Simulation summary

Formula & Space group & System & Method & Remark & Vacuum work function [eV] \\
\hline
ZrTaC2 & P4/nmm & (100) surface, 6.4 Å film & MS1 & - & 3.48 \\
orthorhombic Ca$_3$Al$_2$Si$_2$(010) surface & Immm & t$_{film}$ = 11.1 Å & DFT (LDA) & - & 3.35 \\
rhombohedral Ti$_2$Ru$_4$PtAl$_3$(11-20) surface & R3m & t$_{film}$ = 8.5 Å & r2SCAN+SOC & - & 4.68 \\
CoPtSi & F-43m & (110) surface, 3.9 Å film & DFT-r2SCAN & - & 5.03 \\
tetragonal TiCo$_2$Sn(110) surface & P4/mmm & t$_{film}$ = 8.7 Å & v2-sregTM & doubtful & 4.46 \\
rhombohedral Sc$_4$Au$_2$CuGa(11-20) surface & R-3m & t$_{film}$ = 11.7 Å & DFT-r2SCAN & - & 3.81 \\
tetragonal TiAl$_3$N$_4$(100) surface & I4/mmm & t$_{film}$ = 8.2 Å & DFT-r2SCAN & - & 2.01 \\
orthorhombic FeCo$_3$Pd$_3$(010) surface & Imm2 & t$_{film}$ = 8.9 Å & DFT-r2SCAN & - & 4.44 \\
MgHfZn & - & (100) slab, ≈8 Å thick, Mg → Ca substitution at the outermost Mg sites & HSE12s & - & 3.28 \\
tetragonal Ir$_3$PtAl$_4$(110) surface & P4/mmm & t$_{film}$ = 4.1 Å & DFT-r2SCAN & - & 4.99 \\
V4Mo5 & I4/mmm & (110) surface, 19.4 Å film & DFT-HSE06 & - & 4.70 \\
tetragonal ScHfAu$_4$(110) surface & P4/mmm & t$_{film}$ = 5.0 Å & DFT-HSE06 & doubtful & 4.35 \\
orthorhombic Hf$_3$CuC(110) surface & Cmcm & t$_{film}$ = 6.3 Å & DFT-HSE06 & - & 3.13 \\
monoclinic RaN$_2$(010) surface & C2/c & t$_{film}$ = 8.9 Å & rMS-RPBEl & - & 1.25 \\
PdAuIn2 & P4/mmm & (110) surface, 4.7 Å film & r2SCAN+SOC & doubtful: the k-mesh, or the interpolation on it, may be too coarse & 4.48 \\
FePd5Cu6 & Immm & (001) surface, 5.7 Å film & GAM & - & 4.61 \\
cubic MgV$_4$S$_8$(001) surface & F-43m & t$_{film}$ = 4.9 Å & DFT-PBEsol & - & 5.33 \\
MnPtCuAl & F-43m & (110) surface, 6.4 Å film & DFT-HSE06 & - & 4.61 \\
IrRh2NiAl4 & R-3m & (10-10) surface, 6.0 Å film & DFT-PBEsol & - & 4.48 \\
YbTl$_3$ & - & (111) slab, ≈8 Å thick, Tl → In substitution at the outermost Tl sites & MVS & - & 3.69 \\
hexagonal perovskite RbCoCl3 & P63/mmc & (11-20) surface, 13.8 Å film & DFT-PBEsol & - & 5.05 \\
monoclinic Hf$_2$Zr$_2$S$_5$Te$_3$ & Pm & 2D form, 2 ML & rVV10 & doubtful & 5.18 \\
Ti2Nb & I4/mmm & (001) surface, 17.5 Å film & r2SCAN+SOC & - & 3.34 \\
NiSb2 & Pa-3 & (001) surface, 12.4 Å film & DFT (LDA) & - & 4.23 \\